At the the Boltzmann equation for a metal (r²SCAN, scaled by Ziman's formula, with PBEsol's spin-orbit correction) level, KIr2Sb2 in I4/mmm, No. 139 shows a phonon-limited resistivity at 77 K from the Ziman formula (r2SCAN, including any spin-orbit correction) of 9.68 micro-ohm cm.

At the harmonic phonons in HSE06 (with PBEsol+U's Born charges) level, MgFeSn2O6 in P1, No. 1 shows an average vibrational frequency calculated with the HSE06 hybrid functional of 364 cm^-1, a harmonic ZPVE at the HSE06 level of 67.7 meV/atom, a HSE06-calculated lowest vibrational frequency among modes that double the unit cell (negative for an unstable mode) of 71 cm^-1, a highest phonon wavenumber from the HSE06 hybrid functional of 672 cm^-1, a HSE06-calculated single-axis √⟨u²⟩ of Mg at T = 0 K of 0.0511 Å and an average force constant of magnesium (HSE06) of 138.9 N/m.

At the r²SCAN+rVV10, for the best-conducting or the mean polarisation level, Li3YIn4 in R-3m shows a first plasmon energy Ep (best-conducting or mean polarisation) of 11.89 eV.

According to the Boltzmann equation for a metal (r²SCAN, scaled by Ziman's formula, with PBEsol's spin-orbit correction), La2HfPd9 in P4/mmm has a phonon-limited resistivity at 77 K from the Ziman formula (r2SCAN, including any spin-orbit correction) of 2.07 micro-ohm cm.

At the r²SCAN+rVV10 level, Li2Sr3Nb4O13 in I4/mmm, No. 139 shows a density of 5.27 g/cm^3, a ΔE vs. competing phases of 16 meV/atom, a cohesion energy of 6.39 eV per atom and an electronic density of states at the Fermi level N(EF) of 0.16 per eV per atom.

At the phonons at Γ and the response to a field (r²SCAN+rVV10) level, ordered Ga0.5Al0.5Sb in R3m, No. 160 shows an AMSET input static dielectric constant ε0 of 13.7 and an effective PO phonon energy ħω_PO of 32 meV.

At the r²SCAN level, GaCrO3 in C2/m, No. 12 shows an enthalpy of formation of -2.25 eV per atom.

At the r²SCAN+rVV10 level, Zn2VO4 in P4122, No. 91 (remark: the magnetic order is undecided) shows a site magnetic moment (max.) of 0.80 μ_B, a μ_0M_s of 0.16 T and a FM stabilisation energy against the most favourable competing order of 0.0 meV per magnetic atom.

At the r²SCAN+rVV10 level, the (1 1 0) surface plane of SrSn3Se4 in Pm, No. 6 shows a surface formation energy of 0.46 J m-2.

At the r²SCAN level, beta-GaSe in P63/mmc, No. 194 shows an e-ph coupling parameter for 0.1 excess electrons per atom using the r²SCAN functional of 1.47, an α²F-weighted log-average phonon energy from r2SCAN with 0.1 excess electrons per atom of 7.7 meV, an anisotropic Tc at a doping of 0.1 electrons per atom (r2SCAN) of 11.0 K and a r2SCAN-calculated critical temperature for superconductivity at an electron doping level of 0.1 per atom of 10.8 K.

According to r²SCAN, BaYCuS3 in Cmcm has an enthalpy of formation of -2.00 eV per atom.

At the HSE06 with independent particles, at 589 nm level, Sc2O3 in R-3c, No. 167 (wavelength: 589) shows a refractive index n at 589 nm from the HSE06 band structure (below the direct band gap) of 1.98 and a birefringence Δn at 589 nm from the HSE06 band structure (for a photon energy below the direct gap) of 0.054.

At the r²SCAN level, Y8P3S4 in C2/m, No. 12 shows a λ × mean-squared phonon energy from r2SCAN (SOC correction included, if any) of 153 meV², a logarithmic average phonon frequency ω_log in r2SCAN, including any spin-orbit correction of 19.5 meV and a clean-limit depairing current density of 0.00 MA/cm².

At the a calculation of effective masses (r²SCAN on HSE06's structure, without spin-orbit coupling) level, BiTaO4 in Pnna shows an energy of the lowest opposite-spin conduction state above the conduction band minimum of 0.00 eV, a vertical energy gap from the conduction band edge to the next band up of 0.40 eV, a minimum VB1–VB2 splitting over states near the VBM of 0.00 eV, a hole effective mass in the lightest direction of 1.73 mₑ, an effective hole mass mh* along the direction of largest mass of 8.03 mₑ and an absolute VBM offset between spin channels of 0.00 eV.

According to HSE, LaTeCl in P4/nmm, No. 129 has a largest eigenvalue of the κl tensor at room temperature (HSE06 + BTE) of 3.60 W/mK.

At the Boltzmann equation in PBEsol level, Y4Zr3O12 in P-1, No. 2 (temperature: 300, grain: 20) shows an average phonon thermal conductivity at room temperature from Boltzmann transport with the PBEsol functional of 5.88 W/mK, a lattice thermal conductivity along the least conductive direction at room temperature (BTE, PBEsol) of 4.78 W/mK, a ratio of highest to lowest directional lattice thermal conductivity at room temperature from the Boltzmann transport equation with PBEsol of 1.44, a phonon ⟨Γ/ω⟩ at room temperature (PBEsol, BTE) of 2.23 %, a coherence fraction κC/κL at room temperature (PBEsol, BTE) of 9.71 % and an average lattice thermal conductivity for a grain size of 20 nm at room temperature (BTE, PBEsol) of 2.61 W/mK.

At the GGA-PBEsol level, YNi4P2 in P42/mnm, No. 136 shows a V/N of 12.5 A^3/atom.

At the r²SCAN level, Bi5S7 in C2/m shows a density of 6.65 g/cm^3, a ΔE vs. competing phases of 68 meV/atom, a cohesion energy of 3.02 eV per atom and an electronic density of states at the Fermi level N(EF) of 0.35 per eV per atom.

At the r²SCAN level, the (10-10) surface plane of Hf5Sn3C in P63/mcm, No. 193 shows a work function of 4.30 eV.

According to r²SCAN+U, Gd2W4O15 in P21/c, No. 14 (remark: the magnetic order is undecided) has a site magnetic moment (max.) of 6.87 μ_B, a μ_0M_s of 0.00 T and a FM stabilisation energy against the most favourable competing order of 0.0 meV per magnetic atom.

According to r²SCAN+rVV10, InSiAs in Imm2 has an enthalpy of formation of -0.15 eV per atom.

According to MPB, on r²SCAN+rVV10 with the gap of HSE06, YSb3Te6 in R3m (remark: the shortest wavelength that was tried) has a shortest wavelength with anomalous dispersion in a waveguide of 2009 nm.

At the r²SCAN level, Sr2MnRuO6 in I4/m, No. 87 (remark: the magnetic order is undecided) shows a site magnetic moment (max.) of 3.06 μ_B, a μ_0M_s of 0.00 T, a magnitude of the spin polarisation of the Fermi-level density of states of 0.00 % and a FM stabilisation energy against the most favourable competing order of -97 meV per magnetic atom.

According to Boltzmann equation in r²SCAN+rVV10, with In's mass set to 28, InSiS3 in P-31m, No. 162 (temperature: 300, mass of: In, mass: 28.0) has an average lattice thermal conductivity at room temperature (BTE, r2SCAN) with the atomic mass of one element changed of 9.33 W/mK, a largest eigenvalue of κ_lat (r2SCAN, phonon BTE, T = 300 K, one element's mass altered) of 12.83 W/mK, a minimum over directions of the lattice thermal conductivity κl at room temperature from r2SCAN Boltzmann transport with mass substitution on one element of 2.32 W/mK, a κL,max/κL,min at room temperature (r²SCAN, BTE, mass of one element modified) of 5.53, a direction-averaged κL at room temperature without isotope scattering (r2SCAN phonon BTE, modified atomic mass for one element) of 9.40 W/mK and an average phonon linewidth-to-frequency ratio at room temperature from the r2SCAN Boltzmann transport equation with the mass of one element modified of 1.47 %.

At the r²SCANh level, LuZnGaO4 in R3m shows a computed band gap of 3.78 eV.

At the r²SCAN+rVV10 level, Ba4In2Te2Se5 in P4/mbm, No. 127 shows an incompressibility of 34 GPa.

At the r²SCAN+rVV10 level, the (0 0 1) surface plane of ScRh4In3 in I4/mmm, No. 139 shows a surface formation energy of 2.00 J m-2.

At the r²SCAN level, Fe3Co4Ga in P-4m2, No. 115 shows a V/N of 11.5 A^3/atom.

According to r²SCAN, LaRhPdGe2 in P4/nmm, No. 129 has an enthalpy of formation of -0.92 eV per atom.

According to TASK, Na2MgGeO4 in Pc, No. 7 has a computed energy difference ΔEg between the smallest direct and fundamental band gaps in TASK of 0.07 eV.

According to r²SCAN, Mg6Cd3In in P21/m has an enthalpy of formation of -0.09 eV per atom.

According to r²SCAN+rVV10, Sc2N in R-3m, No. 166 has a net magnetic moment μ of 0.00 μB per atom.